Compound	Space group	System	Theory	Remark	Result
wurtzite GaN	P63mc	Na on Ga's site, charge -1, Cs but nearly C3v symmetry, local vibrational mode: the 3rd highest of 8, mostly of atoms other than the defect's Na	RPBE at r2SCAN's lattice	may lie within the host's longitudinal optical band	harmonic vibrational frequency 731 cm⁻¹
cubic yttrium sesquioxide	Ia-3	F on the O site adjacent to Al on the Y site, charge -1, C1 symmetry, local vibrational mode: the highest of 2	r²SCAN	its lab check passed, but had no case like this; the structure may be metastable in r2SCAN	harmonic vibrational frequency 659 cm⁻¹
hydroxylated (-111)-oriented monoclinic HfO2 surface with 2.3 × 10¹⁴ terminal and 2.3 × 10¹⁴ bridging OH per cm²	-	band of the skeletal bend at Hf bonded to five O (mixed with the Hf-O stretch of O bonded to C and two Hf; 2 modes per cell) at the reacting site after the step O-H* + Hf(OMe)4 → O-Hf(OMe)3* + MeOH, 1.3 nm² supercell	GGA-PBEsol	such values missed their lab check in r2SCAN+rVV10; the product may have lower forms; less sure, as it couples to atoms that were held	intensity-weighted band centre (harmonic) 328 cm⁻¹
amorphous SiO2 surface carrying 4.1 × 10¹⁴ OH/cm²	-	band of the O-H stretch of hydrogen-bonded OH bonded to Si (the lower in wavenumber of 2 such; one mode per cell) at the reacting site before the step O-H* + O-Hf(OH)3* → (O)2Hf(OH)2* + H2O (earlier: HfCl4 binds at O-H and loses Cl as HCl, then H2O replaces the grafted group's Cl with OH, releasing HCl (three times)), 1.5 nm² supercell	GGA-PBEsol	such values missed their lab check in r2SCAN+rVV10; one small patch, and a learned potential made the glass	harmonic frequency 2838 cm⁻¹
Ge(100)-2×1 saturated with one SH and one H per dimer (SH groups aligned on one side of the row)	-	band of the skeletal bend at Mo bonded to Cl, two O and S (one mode per cell) at the reacting site after the step S-H* + MoO2Cl2 → S-MoO2Cl* + HCl, 1.3 nm² supercell	r2SCAN+rVV10	the product may have lower forms	harmonic frequency 311 cm⁻¹; harmonic band position after H → D exchange 311 cm⁻¹
pristine Cu(110)	-	gain peak (mostly the rock of CH3 bonded to N) in the infrared difference spectrum (after less before, reacting groups only, field normal to the surface, 20 cm-1 line width) of the step SiMe3(NMe2) → SiMe3* + NMe2*, 1.1 nm² supercell	r2SCAN+rVV10	such values missed their lab check in r2SCAN+rVV10; the product may have lower forms	harmonic frequency 1225 cm⁻¹
β-phase Si3N4 (10-10) surface with areal densities of 4.5 NH2/nm² and 4.5 NH/nm²	-	band of the bend of NH bonded to Hf and Si (one mode per cell) at the reacting site after the step N-H* + HfCl4 → N-HfCl3* + HCl, 1.3 nm² supercell	GGA-PBEsol	such values missed their lab check in r2SCAN+rVV10; the product may have lower forms	harmonic frequency 997 cm⁻¹
α-Al2O3	R-3c	C on Al's site next to Y on Al's site, charge -1, C1 symmetry, local vibrational mode: the highest of 2 found about its light atoms	HSE06 at r2SCAN's lattice	its lab check passed, but had no case like this; the structure may be metastable in r2SCAN	harmonic vibrational frequency 1043 cm⁻¹
bare (100) surface of MgO	-	band of the antisymmetric deformation of CH3 bonded to Si (mixed with the antisymmetric deformation of CH3 bonded to N; 3 modes per cell) at the reacting site after the step SiMe3(NMe2) → SiMe3* + NMe2*, 1.4 nm² supercell	r2SCAN+rVV10	such values missed their lab check in r2SCAN+rVV10; the product may have lower forms	intensity-weighted band centre (harmonic) 1432 cm⁻¹; harmonic band position after H → D exchange 1033 cm⁻¹
aluminium arsenide (AlAs)	-	H in an interstitial position adjacent to C on the As site, charge -2, C2v symmetry, local vibrational mode: the highest of 14, an asymmetric Al-H-Al stretch	r²SCAN	-	harmonic vibrational frequency 1286 cm⁻¹; harmonic frequency calculated in the 64-atom host supercell with one k-point 1287 cm⁻¹; harmonic frequency with the defect's H replaced by D 914 cm⁻¹
monoclinic zirconium(IV) oxide	P21/c	Si on the Zr site adjacent to Ca on the Zr site, charge -2, C1 symmetry, local vibrational mode: the 3rd highest of 3	r²SCAN	its lab check passed, but had no case like this; may lie within the host's longitudinal optical band	harmonic vibrational frequency 823 cm⁻¹; wavenumber ν̃ in the harmonic approximation (Si-30 replacing Si-28 on the defect's Si site) 816 cm⁻¹
half a monolayer of O in threefold-hollow sites on Mo(110), 2×1	-	band of the in-plane vibration of H bonded to three Mo (mixed with the up-and-down vibration of H bonded to three Mo; the higher in wavenumber of 2 such; 2 modes per cell) at the reacting site after the step H2 → H* + H* (H2 dissociates at a bond to H), 1.1 nm² supercell	rev-vdW-DF2	such values missed their lab check in r2SCAN+rVV10; the product may have lower forms	intensity-weighted band centre (harmonic) 835 cm⁻¹
amorphous InGaZnO4 surface carrying 6.9 × 10¹⁴ OH/cm²	-	band of the rock of CH2 bonded to C and N (mixed with the rock of CH3 bonded to C; the higher in wavenumber of 2 such; one mode per cell) at the reacting site before the step O-SiH2(NEt2)* + H2O → O-SiH2(OH)* + HNEt2 (earlier: SiH2(NEt2)2 binds at O-H and loses NEt2 as HNEt2), 1.2 nm² supercell	r2SCAN+rVV10	such values missed their lab check in r2SCAN+rVV10; one small patch, and a learned potential made the glass	harmonic frequency 1223 cm⁻¹
Si(100)-(2×1), with one H on each dimer atom	-	band of the antisymmetric C-H stretch of CH3 bonded to C (2 modes per cell) at the reacting site after the step Si-H* + Ru(EtCp)(dmpd) → Si-Ru(EtCp)* + Hdmpd (dmpd = 2,4-dimethylpentadienyl), 1.2 nm² cell	rev-vdW-DF2	the product may have lower forms	intensity-weighted band centre (harmonic) 3008 cm⁻¹
4H-SiC(0001) passivated with one OH group per surface silicon	-	band of the O-H stretch of hydrogen-bonded OH bonded to Si (the 2nd highest in wavenumber of 3 such; one mode per cell) at the reacting site after the step O-H* + HfCl4 → O-HfCl3* + HCl, 1.0 nm² supercell	GGA-PBEsol	an idealized termination; the product may have lower forms	harmonic frequency 3301 cm⁻¹
rutile SnO2	P42/mnm	Zn on Sn's site next to interstitial H, charge -1, C1 symmetry, local vibrational mode: the 2nd highest of 2, a bend or wag of H across its bond to O	RPBE at r2SCAN's lattice	-	harmonic vibrational frequency 1103 cm⁻¹